Compound  Symmetry  System  Method  Elastic stiffness constant C44 [GPa]  Poisson's ratio (Voigt–Reuss–Hill average)  Polycrystalline longitudinal sound velocity [km/s]  Transverse elastic wave velocity in the polycrystal [km/s]  Elastic Debye temperature θ_D [K]
rhombohedral Pt₂Cu₃  No. 166  -  EAM (force field)  40.59  0.370  3.829  1.741  247.8
Hf3Co2Ag3  P-62m  -  SevenNet-0 (machine-learned potential)  38.11  0.387  3.598  1.547  200.3
tetragonal Zr₆WPd  No. 139  -  SevenNet-0 (machine-learned potential)  5.88  0.456  3.778  1.080  131.9
tetragonal FePtPdNi  No. 119  -  SevenNet-l3i5 (machine-learned potential)  101.8  0.334  4.735  2.364  332.3
tetragonal Co₃Ni₂Cu  No. 99  -  PET-OMat-S (machine-learned potential)  124.5  0.296  5.702  3.067  458.5
cubic LiNbOsSn  No. 216  -  DFT-r2SCAN  101.6  0.303  5.157  2.739  362.8
tetragonal SrPd₂CdAl  No. 119  on the lattice of SrPd2GaAl  PET-OMat-S (machine-learned potential)  23.98  0.411  4.037  1.567  192.7
cubic Cs₃RbI₄  No. 229  -  DFT-PBEsol  6.93  0.247  2.267  1.314  122.1
tetragonal PdNi₂Zn  No. 123  -  PET-OMat-S (machine-learned potential)  81.34  0.363  4.885  2.267  326.4
TaNb2CrN4  R3m  -  PET-OMat-S (machine-learned potential)  101.2  0.345  6.421  3.126  478.4
tetragonal V₂TaIr₉  No. 123  -  SevenNet-0 (machine-learned potential)  88.45  0.385  4.586  1.981  273.0
rhombohedral Ca₂Ir₃Si  No. 166  -  MACE-MPA-0 (machine-learned potential)  42.62  0.338  4.512  2.234  287.2